Simulation summary

Crystal & Symmetry & Method & Result & experiment \\
\hline
AgGaS2O8 & C2/m & r2SCAN & mass density 4.158 g/cm^3; mean NN distance 1.586 angstrom; length of lattice vector a 7.943 angstrom; b lattice parameter 5.130 angstrom; c-axis length 7.250 angstrom; avg. distance from S to its 4 NNs 1.476 angstrom & - \\
Cd$_2$Ge$_2$PSb$_3$ & C2 & r2SCAN & mass density 5.476 g/cm^3; mean NN distance 2.528 angstrom; length of lattice vector a 13.32 angstrom; b lattice parameter 6.288 angstrom; c-axis length 6.193 angstrom; β (conventional cell) 116.4 ° & - \\
AgAuSn8 & P2/c & r2SCAN & mass density 8.118 g/cm^3; mean NN distance 2.900 angstrom; length of lattice vector a 6.872 angstrom; b lattice parameter 13.00 angstrom; c-axis length 6.516 angstrom; β (conventional cell) 118.1 ° & - \\
Au4Cu2ZrPbTe8 & Amm2 & r2SCAN & mass density 7.538 g/cm^3; mean NN distance 2.627 angstrom; length of lattice vector a 8.859 angstrom; b lattice parameter 8.857 angstrom; c-axis length 12.55 angstrom; avg. distance from Pb to its 4 NNs 2.939 angstrom & - \\
Cu$_3$AgZn$_2$Si$_2$S$_8$ & C2 & HSE06 & mass density 4.050 g/cm^3; mean NN distance 2.227 angstrom; length of lattice vector a 7.596 angstrom; b lattice parameter 10.54 angstrom; c-axis length 7.602 angstrom; β (conventional cell) 90.05 ° & - \\
AgInTeSe & Pc & HSE06 & mass density 5.715 g/cm^3; mean NN distance 2.677 angstrom; length of lattice vector a 7.296 angstrom; b lattice parameter 7.633 angstrom; c-axis length 11.51 angstrom; β (conventional cell) 128.9 ° & - \\
Al5GaN5P & R3 & HSE06 & mass density 3.578 g/cm^3; mean NN distance 1.938 angstrom; length of lattice vector a 5.609 angstrom; c-axis length 15.62 angstrom; avg. distance from Al to its 3 NNs 1.917 angstrom; avg. distance from Ga to its 3 NNs 1.991 angstrom & - \\
Rh3Ru5 & P2/m & r2SCAN & mass density 12.39 g/cm^3; mean NN distance 2.669 angstrom; length of lattice vector a 4.654 angstrom; b lattice parameter 2.676 angstrom; c-axis length 8.899 angstrom; β (conventional cell) 100.1 ° & - \\
U$_2$MoWB$_8$ & Amm2 & PBEsol & mass density 11.40 g/cm^3; mean NN distance 1.982 angstrom; length of lattice vector a 3.611 angstrom; b lattice parameter 9.308 angstrom; c-axis length 7.298 angstrom; avg. distance from Mo to its 11 NNs 2.394 angstrom & - \\
ordered Zn$_{0.4}$Cd$_{0.6}$Se$_{0.1}$S$_{0.1}$Te$_{0.8}$ & P1, no. 1 & PBEsol & mass density 5.734 g/cm^3; mean NN distance 2.586 angstrom; length of lattice vector a 7.589 angstrom; b lattice parameter 8.783 angstrom; c-axis length 9.843 angstrom; avg. distance from Se to its 4 NNs 2.608 angstrom & - \\
Zr$_3$Pd$_2$Pt$_2$As$_4$ & Fmm2 & HSE06 & mass density 8.739 g/cm^3; mean NN distance 2.607 angstrom; length of lattice vector a 8.627 angstrom; b lattice parameter 8.648 angstrom; c-axis length 11.98 angstrom; avg. distance from Pt to its 7 NNs 2.625 angstrom & - \\
Ca$_3$Au$_6$Si$_5$Ge & Fmm2 & PBEsol & mass density 8.862 g/cm^3; mean NN distance 2.594 angstrom; length of lattice vector a 6.148 angstrom; b lattice parameter 18.35 angstrom; c-axis length 10.06 angstrom; avg. distance from Ge to its 5 NNs 2.580 angstrom & - \\
Co$_6$ZnCd$_2$Si$_3$ & Cmmm & r2SCAN & mass density 8.488 g/cm^3; mean NN distance 2.403 angstrom; length of lattice vector a 3.840 angstrom; b lattice parameter 11.52 angstrom; c-axis length 6.438 angstrom; avg. distance from Zn to its 14 NNs 2.770 angstrom & - \\
In$_3$Ga$_3$NP$_4$As & P1 & r2SCAN & mass density 4.958 g/cm^3; mean NN distance 2.251 angstrom; length of lattice vector a 6.743 angstrom; b lattice parameter 6.783 angstrom; c-axis length 7.534 angstrom; average distance from In to the nearest atom 2.209 angstrom & - \\
HfZr3S8 & Cm & r2SCAN+D3(BJ) & mass density 4.294 g/cm^3; mean NN distance 2.551 angstrom; length of lattice vector a 24.46 angstrom; b lattice parameter 3.660 angstrom; c-axis length 6.338 angstrom; β (conventional cell) 105.0 ° & - \\
ZnHg$_3$Ge$_2$Te$_8$ & C2 & PBEsol & mass density 6.997 g/cm^3; mean NN distance 2.665 angstrom; length of lattice vector a 8.494 angstrom; b lattice parameter 12.05 angstrom; c-axis length 8.504 angstrom; β (conventional cell) 90.08 ° & - \\
Ni$_2$Si$_3$ & P-4c2 & r2SCAN & mass density 5.336 g/cm^3; mean NN distance 2.277 angstrom; length of lattice vector a 5.486 angstrom; c-axis length 8.339 angstrom; avg. distance from Ni to its 6 NNs 2.379 angstrom & - \\
FeCoNi$_{10}$ & C2/m & r2SCAN & mass density 9.125 g/cm^3; mean NN distance 2.451 angstrom; length of lattice vector a 6.997 angstrom; b lattice parameter 6.992 angstrom; c-axis length 5.507 angstrom; β (conventional cell) 108.6 ° & - \\
Zn3Cd3SeSTe4 & Cm & r2SCAN & mass density 5.509 g/cm^3; mean NN distance 2.585 angstrom; length of lattice vector a 18.96 angstrom; b lattice parameter 4.355 angstrom; c-axis length 8.661 angstrom; β (conventional cell) 103.2 ° & - \\
Nb$_2$WSeS$_5$ & Cm & r2SCAN+D3(BJ) & mass density 5.691 g/cm^3; mean NN distance 2.432 angstrom; length of lattice vector a 15.86 angstrom; b lattice parameter 3.342 angstrom; c-axis length 7.159 angstrom; β (conventional cell) 110.5 ° & - \\
HfMo$_2$Ti$_2$S$_5$Se$_5$ & Cm & r2SCAN+rVV10 & mass density 5.334 g/cm^3; mean NN distance 2.473 angstrom; length of lattice vector a 13.67 angstrom; b lattice parameter 3.451 angstrom; c-axis length 13.48 angstrom; β (conventional cell) 90.06 ° & - \\
Cs2AgBiI6 & Fm-3m & r2SCAN & mass density 4.986 g/cm^3; mean NN distance 3.263 angstrom; length of lattice vector a 12.14 angstrom; avg. distance from I to its 2 NNs 3.036 angstrom & - \\
GaAl2In2BP6 & Cm & HSE06 & mass density 3.751 g/cm^3; mean NN distance 2.263 angstrom; length of lattice vector a 20.17 angstrom; b lattice parameter 3.813 angstrom; c-axis length 6.329 angstrom; β (conventional cell) 90.10 ° & - \\
Ga$_2$Al$_2$B$_2$As$_5$P & C2 & HSE06 & mass density 4.493 g/cm^3; mean NN distance 2.262 angstrom; length of lattice vector a 5.281 angstrom; b lattice parameter 16.45 angstrom; c-axis length 5.281 angstrom; β (conventional cell) 90.48 ° & - \\
TeSeO$_4$ & Pmc2$_1$ & HSE06+D3 & mass density 4.963 g/cm^3; length of lattice vector a 5.205 angstrom; avg. distance from Te to its 3 NNs 1.907 angstrom & TeSeO4 (Cc): density 4.927 g/cm³ (X-ray diffraction) \\
Fr$_6$H$_2$BrF$_3$ & Cm & HSE06 & mass density 5.764 g/cm^3; mean NN distance 3.122 angstrom; length of lattice vector a 24.20 angstrom; b lattice parameter 4.570 angstrom; c-axis length 8.070 angstrom; β (conventional cell) 107.6 ° & - \\
Ba$_3$SiGe$_2$O$_9$ & R-3m & r2SCAN & mass density 6.325 g/cm^3; mean NN distance 2.042 angstrom; length of lattice vector a 5.666 angstrom; c-axis length 20.66 angstrom; avg. distance from Si to its 6 NNs 1.807 angstrom; avg. distance from Ge to its 6 NNs 1.920 angstrom & - \\
TaTiPtAl3 & P63mc & r2SCAN & mass density 9.061 g/cm^3; mean NN distance 2.634 angstrom; length of lattice vector a 5.154 angstrom; c-axis length 8.042 angstrom; avg. distance from Ta to its 16 NNs 3.008 angstrom; avg. distance from Ti to its 16 NNs 3.008 angstrom & - \\
Mg2CdSe3 & Cc & HSE06 & mass density 4.060 g/cm^3; mean NN distance 2.586 angstrom; length of lattice vector a 7.358 angstrom; b lattice parameter 12.74 angstrom; c-axis length 7.365 angstrom; β (conventional cell) 109.5 ° & - \\
Zr$_4$SiGeAs$_2$Te$_4$ & I-42m & rev-vdW-DF2 & mass density 7.145 g/cm^3; mean NN distance 2.853 angstrom; length of lattice vector a 5.491 angstrom; c-axis length 17.35 angstrom; avg. distance from Ge to its 8 NNs 2.802 angstrom; avg. distance from Si to its 8 NNs 2.788 angstrom & - \\
Au9Cu & P2/m & r2SCAN & mass density 17.93 g/cm^3; mean NN distance 2.753 angstrom; length of lattice vector a 7.407 angstrom; b lattice parameter 2.970 angstrom; c-axis length 7.745 angstrom; β (conventional cell) 93.27 ° & - \\
MgZnTe2 & Pmn21 & PBEsol & mass density 4.681 g/cm^3; mean NN distance 2.666 angstrom; length of lattice vector a 4.407 angstrom; b lattice parameter 8.894 angstrom; c-axis length 6.244 angstrom; avg. distance from Zn to its 4 NNs 2.644 angstrom & - \\